Relaxed structures from a DFT study of the reaction O-H* + InMe3 → O-InMe2* + CH4 (first ligand exchange) on AlN(10-10), with one OH on each top Al and one H on each top N

They can include metastable forms and reference structures, such as a clean host or a free molecule. Learned potentials proposed many of the starting structures, and made any amorphous part.

A slab (Al48C2H29InN48O12), relaxed in r2SCAN+rVV10 with the first 66 atoms held:
140
Lattice="10.556 0 0 -4.6852 8.7729 0 0 0 30" pbc="T T F"
H 3.759 1.331 6
H 6.495 2.793 6.001
H -1.322 4.256 6
H 1.415 5.717 6.001
H 4.154 7.18 6
H -3.665 8.642 6.001
O 1.744 0.235 6.521
O 4.482 1.697 6.521
O 7.219 3.159 6.521
O -0.599 4.622 6.521
O 2.139 6.083 6.521
O 4.877 7.546 6.521
H 8.129 1.276 7.295
H 0.311 2.738 7.295
H 3.049 4.2 7.295
H 5.787 5.662 7.295
H -2.032 7.125 7.295
H 0.706 8.587 7.295
Al 1.382 0.71 8.15
N 8.305 0.917 8.241
Al 4.12 2.172 8.15
N 0.487 2.38 8.241
Al 6.857 3.634 8.15
N 3.225 3.842 8.241
Al -0.961 5.096 8.15
N 5.963 5.304 8.241
Al 1.777 6.558 8.15
N -1.856 6.766 8.241
Al 4.515 8.021 8.15
N 0.882 8.228 8.241
Al 6.636 0.75 9.088
N 3.014 0.944 9.072
Al -1.182 2.212 9.088
N 5.751 2.406 9.072
Al 1.556 3.675 9.088
N 8.489 3.868 9.072
Al 4.293 5.137 9.088
N 0.671 5.33 9.072
Al -3.525 6.599 9.088
N 3.409 6.792 9.072
Al -0.787 8.061 9.088
N -4.409 8.254 9.072
Al 0 -0.001 10.861
N 6.924 0.212 10.868
Al 2.738 1.462 10.861
N -0.894 1.675 10.868
Al 5.475 2.924 10.861
N 1.844 3.137 10.868
Al -2.343 4.386 10.861
N 4.582 4.599 10.868
Al 0.395 5.848 10.861
N -3.237 6.061 10.868
Al 3.133 7.31 10.861
N -0.499 7.523 10.868
Al 5.278 0.001 11.768
N 1.645 0.212 11.762
Al 8.015 1.463 11.768
N 4.383 1.675 11.762
Al 0.197 2.925 11.768
N 7.121 3.137 11.762
Al 2.935 4.387 11.768
N -0.697 4.599 11.762
Al 5.673 5.849 11.768
N 2.041 6.061 11.762
Al -2.145 7.311 11.768
N 4.778 7.523 11.762
Al 1.368 0.732 13.552
N 8.294 0.944 13.558
Al 4.105 2.193 13.552
N 0.474 2.406 13.56
Al 6.845 3.657 13.552
N 3.212 3.868 13.559
Al -0.974 5.117 13.553
N 5.95 5.331 13.556
Al 1.762 6.58 13.552
N -1.867 6.792 13.556
Al 4.502 8.042 13.551
N 0.869 8.254 13.557
Al 6.647 0.732 14.45
N 3.014 0.943 14.453
Al -1.17 2.192 14.462
N 5.752 2.405 14.452
Al 1.566 3.655 14.461
N -2.065 3.865 14.452
Al 4.306 5.117 14.458
N 0.673 5.33 14.454
Al -3.513 6.582 14.456
N 3.409 6.791 14.452
Al -0.779 8.04 14.46
N -4.41 8.256 14.452
Al -0.006 0.017 16.235
N 6.926 0.213 16.238
Al 2.719 1.478 16.234
Al 5.465 2.949 16.229
Al -2.353 4.414 16.23
N 4.582 4.602 16.248
Al 0.38 5.867 16.234
N -3.236 6.064 16.232
Al 3.125 7.329 16.229
N -0.495 7.526 16.249
N 9.66 1.673 16.256
N 1.839 3.137 16.25
N 1.66 0.184 17.082
N 4.394 1.652 17.077
N 7.135 3.114 17.077
N -0.685 4.576 17.081
N 2.055 6.036 17.082
N 4.792 7.497 17.078
Al 0.6 8.762 17.131
Al 8.02 1.444 17.16
Al 0.203 2.907 17.18
Al 2.946 4.36 17.166
Al 5.696 5.828 17.165
Al -2.135 7.273 17.209
H 1.46 0.528 18.028
H 4.198 1.996 18.025
H 6.934 3.469 18.02
H -0.908 4.961 18.012
H 1.878 6.35 18.041
H 4.604 7.827 18.03
O 8.129 0.847 18.797
O 0.386 2.331 18.806
O 3.132 3.793 18.794
O 5.935 5.29 18.797
O -1.876 6.723 18.797
O 0.913 8.304 18.808
H 6.71 5.683 19.224
H 1.726 8.706 19.167
H 1.087 2.729 19.336
H 3.809 4.191 19.349
H 8.796 1.234 19.373
H 0.445 4.932 20.224
H 2.549 0.914 20.314
In -0.627 7.427 20.292
C 0.544 5.742 20.949
C 3.254 0.507 21.04
H 1.599 6.013 21.023
H 4.053 1.235 21.192
H 0.219 5.372 21.921
H 2.73 0.371 21.986

A slab (Al48C2H29InN48O12), relaxed in r2SCAN+rVV10 with the first 66 atoms held:
140
Lattice="10.556 0 0 -4.6852 8.7729 0 0 0 30" pbc="T T F"
H 3.759 1.331 6
H 6.495 2.793 6.001
H -1.322 4.256 6
H 1.415 5.717 6.001
H 4.154 7.18 6
H -3.665 8.642 6.001
O 1.744 0.235 6.521
O 4.482 1.697 6.521
O 7.219 3.159 6.521
O -0.599 4.622 6.521
O 2.139 6.083 6.521
O 4.877 7.546 6.521
H 8.129 1.276 7.295
H 0.311 2.738 7.295
H 3.048 4.2 7.295
H 5.787 5.662 7.295
H -2.032 7.125 7.295
H 0.706 8.587 7.295
Al 1.382 0.71 8.15
N 8.305 0.917 8.241
Al 4.12 2.172 8.15
N 0.487 2.38 8.241
Al 6.857 3.634 8.15
N 3.225 3.842 8.241
Al -0.961 5.096 8.15
N 5.963 5.304 8.241
Al 1.777 6.558 8.15
N -1.856 6.766 8.241
Al 4.515 8.02 8.15
N 0.882 8.228 8.241
Al 6.636 0.75 9.088
N 3.014 0.944 9.072
Al -1.182 2.212 9.088
N 5.751 2.406 9.072
Al 1.556 3.675 9.088
N 8.489 3.868 9.072
Al 4.293 5.137 9.088
N 0.671 5.33 9.072
Al -3.525 6.599 9.088
N 3.409 6.792 9.072
Al -0.787 8.061 9.088
N -4.409 8.254 9.072
N 6.924 0.212 10.868
Al 2.738 1.462 10.861
N -0.894 1.675 10.868
Al 5.475 2.924 10.861
N 1.844 3.137 10.868
Al -2.343 4.386 10.861
N 4.582 4.599 10.868
Al 0.395 5.848 10.861
N -3.237 6.061 10.868
Al 3.133 7.31 10.861
N -0.499 7.523 10.868
Al -4.685 8.772 10.861
Al 5.278 0 11.768
N 1.645 0.212 11.762
Al 8.015 1.463 11.768
N 4.383 1.674 11.762
Al 0.197 2.925 11.768
N 7.121 3.137 11.762
Al 2.935 4.387 11.768
N -0.697 4.599 11.762
Al 5.673 5.849 11.768
N 2.041 6.061 11.762
Al -2.145 7.311 11.768
N 4.778 7.523 11.762
Al 1.368 0.732 13.552
N 8.294 0.943 13.557
Al 4.104 2.193 13.553
N 0.475 2.406 13.56
Al 6.845 3.657 13.551
N 3.211 3.867 13.56
Al -0.974 5.117 13.553
N 5.95 5.33 13.554
Al 1.763 6.579 13.552
N -1.866 6.792 13.555
Al 4.502 8.042 13.551
N 0.868 8.254 13.557
Al 6.647 0.732 14.45
N 3.013 0.943 14.455
Al -1.17 2.192 14.461
N 5.752 2.405 14.45
Al 1.565 3.654 14.464
N -2.065 3.864 14.451
Al 4.306 5.117 14.457
N 0.673 5.33 14.455
Al -3.513 6.582 14.454
N 3.41 6.791 14.451
Al -0.778 8.04 14.461
N -4.41 8.256 14.451
Al -0.005 0.017 16.235
N 6.925 0.212 16.237
Al 2.72 1.477 16.236
Al 5.466 2.948 16.228
Al -2.352 4.413 16.23
N 4.583 4.601 16.245
Al 0.38 5.867 16.235
N -3.236 6.062 16.228
Al 3.126 7.329 16.227
N -0.495 7.526 16.249
N 9.66 1.671 16.253
N 1.839 3.135 16.257
N 1.661 0.183 17.085
N 4.396 1.652 17.077
N 7.136 3.112 17.076
N -0.684 4.575 17.082
N 2.056 6.037 17.081
N 4.793 7.495 17.077
Al 0.6 8.761 17.133
Al 8.021 1.442 17.159
Al 0.199 2.905 17.183
Al 2.95 4.361 17.166
Al 5.696 5.826 17.162
Al -2.137 7.27 17.205
H 1.462 0.523 18.033
H 4.204 2.001 18.023
H 6.936 3.466 18.019
H -0.909 4.961 18.013
H 1.882 6.356 18.038
H 4.603 7.826 18.029
O 8.131 0.846 18.795
O 0.346 2.31 18.806
O 3.156 3.81 18.797
O 5.937 5.289 18.794
O -1.885 6.708 18.789
O 0.907 8.3 18.812
H 6.718 5.68 19.214
H 1.72 8.7 19.174
H 3.854 4.21 19.328
H 8.814 1.23 19.356
H 0.998 2.711 19.39
H 1.073 5.323 20.127
H 3.198 1.238 20.198
In -0.649 7.426 20.29
C 3.166 0.492 20.996
C 0.478 5.715 20.955
H 2.122 0.325 21.262
H -0.206 4.93 21.279
H 1.153 5.947 21.778
H 3.686 0.899 21.863

A slab (Al48C2H29InN48O12), relaxed in r2SCAN+rVV10 with the first 66 atoms held:
140
Lattice="10.556 0 0 -4.6852 8.7729 0 0 0 30" pbc="T T F"
H 3.759 1.331 6
H 6.495 2.793 6.001
H -1.322 4.256 6
H 1.415 5.717 6.001
H 4.154 7.18 6
H -3.665 8.642 6.001
O 1.744 0.235 6.521
O 4.482 1.697 6.521
O 7.219 3.159 6.521
O -0.599 4.622 6.521
O 2.139 6.083 6.521
O 4.877 7.546 6.521
H 8.129 1.276 7.295
H 0.311 2.738 7.295
H 3.048 4.2 7.295
H 5.787 5.662 7.295
H -2.032 7.125 7.295
H 0.706 8.587 7.295
Al 1.382 0.71 8.15
N 8.305 0.917 8.241
Al 4.12 2.172 8.15
N 0.487 2.38 8.241
Al 6.857 3.634 8.15
N 3.225 3.842 8.241
Al -0.961 5.096 8.15
N 5.963 5.304 8.241
Al 1.777 6.558 8.15
N -1.856 6.766 8.241
Al 4.515 8.02 8.15
N 0.882 8.228 8.241
Al 6.636 0.75 9.088
N 3.014 0.944 9.072
Al -1.182 2.212 9.088
N 5.751 2.406 9.072
Al 1.556 3.675 9.088
N 8.489 3.868 9.072
Al 4.293 5.137 9.088
N 0.671 5.33 9.072
Al -3.525 6.599 9.088
N 3.409 6.792 9.072
Al -0.787 8.061 9.088
N -4.409 8.254 9.072
N 6.924 0.212 10.868
Al 2.738 1.462 10.861
N -0.894 1.675 10.868
Al 5.475 2.924 10.861
N 1.844 3.137 10.868
Al -2.343 4.386 10.861
N 4.582 4.599 10.868
Al 0.395 5.848 10.861
N -3.237 6.061 10.868
Al 3.133 7.31 10.861
N -0.499 7.523 10.868
Al -4.685 8.772 10.861
Al 5.278 0 11.768
N 1.645 0.212 11.762
Al 8.015 1.463 11.768
N 4.383 1.674 11.762
Al 0.197 2.925 11.768
N 7.121 3.137 11.762
Al 2.935 4.387 11.768
N -0.697 4.599 11.762
Al 5.673 5.849 11.768
N 2.041 6.061 11.762
Al -2.145 7.311 11.768
N 4.778 7.523 11.762
Al 1.37 0.733 13.552
N 8.292 0.944 13.555
Al 4.106 2.194 13.552
N 0.475 2.407 13.559
Al 6.843 3.655 13.552
N 3.212 3.868 13.56
Al -0.973 5.119 13.552
N 5.949 5.329 13.557
Al 1.764 6.579 13.553
N -1.867 6.793 13.557
Al 4.499 8.042 13.551
N 0.869 8.252 13.555
Al 7.041 6.579 14.45
N -4.408 8.254 14.45
Al 6.644 0.731 14.455
N 3.015 0.944 14.454
Al 9.383 2.192 14.457
N 5.751 2.408 14.452
Al 1.568 3.655 14.464
N -2.065 3.867 14.452
Al 4.305 5.115 14.462
N 0.671 5.329 14.455
N 3.412 6.789 14.451
Al -0.774 8.043 14.46
Al 10.54 0.022 16.226
N 6.922 0.212 16.228
Al 2.735 1.486 16.235
N 9.659 1.675 16.245
Al 5.464 2.937 16.236
Al 8.202 4.402 16.229
Al 0.388 5.871 16.236
N -3.237 6.06 16.237
Al 3.116 7.333 16.23
N -0.505 7.521 16.249
N 1.847 3.14 16.256
N 4.584 4.599 16.254
N 1.656 0.191 17.073
N 4.4 1.644 17.086
N 7.136 3.11 17.078
N -0.685 4.573 17.083
N 2.054 6.037 17.082
Al -2.141 7.3 17.131
N 4.791 7.498 17.075
Al 8.021 1.431 17.162
Al 0.211 2.899 17.166
Al 2.949 4.374 17.183
Al 5.687 5.834 17.159
Al 0.622 8.741 17.206
H 1.473 0.544 18.02
H 4.226 2 18.033
H 6.966 3.451 18.03
H -0.85 4.894 18.042
H 1.857 6.441 18.012
H 4.608 7.86 18.019
O 8.333 0.932 18.794
O 0.556 2.42 18.797
O 3.358 3.915 18.806
O 6.121 5.411 18.795
O -1.935 6.802 18.814
O 0.948 8.21 18.788
H 7.576 0.497 19.214
H -2.716 6.342 19.175
H -0.166 2.07 19.33
H 2.671 3.558 19.377
H 5.422 5.06 19.358
H 2.536 0.952 20.196
H 0.686 5.165 20.212
In -0.369 7.66 20.292
C 3.334 0.707 20.901
H 4.062 1.52 20.888
C 0.295 5.757 21.043
H -0.526 5.205 21.502
H 1.088 5.87 21.782
H 2.898 0.645 21.897
